Calculated properties

When LaGaOSe₂ (Pca2₁) is calculated with SevenNet-l3i5 (machine-learned potential), the formation energy from the elements is -1.84 eV per atom. We ran BEEF-vdW on SrPd₂In (R-3m) and found that its formation energy from the elements is -0.64 eV per atom. We ran r2SCAN meta-GGA on ZrV₃In₂C₂ (P3m1) and found that its formation energy from the elements is -0.51 eV per atom. We ran DFT (PBEsol) on ZrPd₂Zn (I4/mmm) and found that its formation energy from the elements is -0.68 eV per atom.